Calculated properties

| crystal | case | theory | remark | quadrupole coupling constant C_Q of ¹¹⁵In [MHz] |
|---|---|---|---|---|
| amorphous InGaZnO4 (cooled at 270 K/ps) | In atom (bonded to 6 O; to 5 O without the defect; 3.29 Å from the defect) at interstitial H (charge -1; as H on metal; nearest metals In at 1.8 Å, Zn at 2.0 Å, Zn at 2.5 Å, Ga at 3.2 Å and Zn at 3.2 Å) | HSE06 on r2SCAN geometries | such values missed their lab check, which had only other elements; a learned potential made the glass; usually not the lowest form at this charge; includes a lasting rearrangement of the glass; the sign means little, as η is near 1 | 209 |